Simulation summary

We ran TASK on r²SCAN geometries on S-doped BAs (F-43m, 5.7×10²⁰ cm⁻³, 1.56% of As sites substituted) (periodic dopants in charge state q = 0, undoped lattice parameters from r2SCAN, w/o SOC) (remark: not checked against measurements) and found that its E$_F$ − E$_{CBM}$ is 0.185 eV.
We ran TASK on r²SCAN geometries on MgZnO$_2$ (Pmc21) with 6.25% of the Zn sites occupied by Ga (1.3×10²¹ cm⁻³) (ordered alloy, periodically repeated neutral dopants, lattice constants fixed at the undoped r2SCAN values, no SOC) (remark: not checked against measurements) and found that its E$_F$ − E$_{CBM}$ is 1.023 eV.
When niobium-doped β-Ga$_2$O$_3$ (C2/m) at a doping level of 6.3×10²⁰ cm⁻³ (1.67% of the gallium sites) (neutral dopant in a periodic supercell, site coordinated by 6 O, undoped r2SCAN lattice parameters, C$_s$ site symmetry, without SOC) is calculated with TASK on r²SCAN geometries (remark: not checked against measurements; dopant states pin the Fermi level, so the carrier count is an estimate), the rigid-band Fermi level above the CBM of the pristine host at the same electron density is 0.503 eV and the density of states at the Fermi energy for a rigid-band model of the pristine host with equal electron density is 1e+21 per eV per cm³.
When Sb-doped In$_2$O$_3$ (Ia-3, 9.5×10²⁰ cm⁻³, 3.12% of In sites substituted) (neutral impurity under periodic boundary conditions, site surrounded by 6 O, site-symmetry group -3, cell held at the undoped r2SCAN lattice, without spin-orbit coupling) is calculated with HSE06 on r²SCAN geometries (remark: not checked against measurements; another form is close in energy, and other methods may prefer it), the rigid-band Fermi level above the CBM of the pristine host at the same electron density is 1.708 eV and the density of states at the Fermi energy for a rigid-band model of the pristine host with equal electron density is 2.3e+21 per eV per cm³.
We ran DFT (r2SCAN) on Se-doped AlAs (F-43m, 3.4×10²⁰ cm⁻³, 1.56% of As sites substituted) (periodic dopants in charge state q = 0, undoped lattice parameters from r2SCAN, w/o SOC) (remark: not checked against measurements) and found that its E$_F$ − E$_{CBM}$ is 0.213 eV.
When Si-doped InSb (F-43m, 9.0×10²⁰ cm⁻³, 6.25% of In sites substituted) (ordered neutral dopants, r2SCAN+rVV10 lattice parameters of the pristine host, spin-orbit coupling neglected) is calculated with TASK on r²SCAN geometries (remark: not checked against measurements), the rigid-band Fermi level above the CBM of the pristine host at the same electron density is 1.122 eV and the density of states at the Fermi energy for a rigid-band model of the pristine host with equal electron density is 4.5e+21 per eV per cm³.
We ran HSE06 on r²SCAN geometries on MgZnO$_2$ (Pmc21) with 3.12% of the O sites occupied by H (1.3×10²¹ cm⁻³) (ordered alloy, periodic array of neutral dopants, site beside 2 Mg and 2 Zn, at the undoped r2SCAN lattice, site symmetry m, no spin-orbit coupling) (remark: not checked against measurements; another form is close in energy, and other methods may prefer it; the Fermi level is uncertain) and found that its E$_F$ − E$_{CBM}$ is 0.822 eV.
When S-doped AlAs (F-43m, 6.25% of As sites substituted, 1.4×10²¹ cm⁻³) (periodic dopants in charge state q = 0, undoped lattice parameters from r2SCAN, w/o SOC) is calculated with HSE06 on r²SCAN geometries (remark: not checked against measurements), the ε$_F$ − ε$_c$ for the undoped host with a jellium background at matched electron concentration is 0.514 eV.
We ran DFT (r2SCAN) on α-Ga2O3 (R-3c) with Sn on 6.25% of the Ga sites (2.6×10²¹ cm⁻³) (periodic array of neutral dopants, at the undoped r2SCAN lattice, no spin-orbit coupling) (remark: not checked against measurements) and found that its E$_F$ − E$_{CBM}$ is 1.704 eV.
We ran LAK on r²SCAN geometries on S_N-doped cubic BN (F-43m) at 3.12% N-site occupancy (2.7×10^21 cm^-3) (periodic dopants in charge state q = 0, undoped lattice parameters from r2SCAN, w/o SOC) (remark: not checked against measurements) and found that its E$_F$ − E$_{CBM}$ is 0.676 eV.
When O_N-doped cubic BN (F-43m) at 1.56% N-site occupancy (1.3×10^21 cm^-3) (periodic dopants in charge state q = 0, undoped lattice parameters from r2SCAN, w/o SOC) is calculated with TASK on r²SCAN geometries (remark: not checked against measurements), the ε$_F$ − ε$_c$ for the undoped host with a jellium background at matched electron concentration is 0.510 eV.
When Br-substituted SnO$_2$ (P42/mnm, 1.04% of the O sublattice, dopant concentration 5.7×10²⁰ cm⁻³) (periodically repeated neutral impurities of C$_{2v}$ symmetry, r2SCAN lattice of the pure host, spin-orbit coupling not included) is calculated with TASK on r²SCAN geometries (remark: not checked against measurements; another form is close in energy, and other methods may prefer it), the rigid-band Fermi level above the CBM of the pristine host at the same electron density is 0.827 eV and the density of states at the Fermi energy for a rigid-band model of the pristine host with equal electron density is 1.2e+21 per eV per cm³.
When S-doped BAs (F-43m, 6.25% of As sites substituted, 2.3×10²¹ cm⁻³) (periodic dopants in charge state q = 0, undoped lattice parameters from r2SCAN, w/o SOC) is calculated with HSE06 on r²SCAN geometries (remark: not checked against measurements), the ε$_F$ − ε$_c$ for the undoped host with a jellium background at matched electron concentration is 0.459 eV.
When InGaZnO$_4$ (R3m) doped with silicon to 4.9×10²⁰ atoms/cm³ (4% of the zinc sites) (crystal with separate Ga and Zn layers, neutral dopants in a periodic supercell, undoped r2SCAN lattice parameters, C$_s$ site symmetry, without SOC) is calculated with LAK on r²SCAN geometries (remark: not checked against measurements), the ε$_F$ − ε$_c$ for the undoped host with a jellium background at matched electron concentration is 1.109 eV.
We ran LAK on r²SCAN geometries on heavily vanadium-doped ZnO (P63mc, 6.25% of the zinc replaced, 2.6×10²¹ dopant atoms/cm³) (periodic dopants in charge state q = 0, undoped lattice parameters from r2SCAN, w/o SOC) (remark: not checked against measurements; the Fermi level is uncertain) and found that its E$_F$ − E$_{CBM}$ is 1.606 eV.
We ran DFT (r2SCAN) on heavily hafnium-doped GaN (P63mc, 6.25% of the gallium replaced, 2.7×10²¹ dopant atoms/cm³) (periodic dopants in charge state q = 0, undoped lattice parameters from r2SCAN, w/o SOC) (remark: not checked against measurements) and found that its rigid-band Fermi level above the CBM of the pristine host at the same electron density is 1.883 eV and its density of states at the Fermi energy for a rigid-band model of the pristine host with equal electron density is 3.7e+21 per eV per cm³.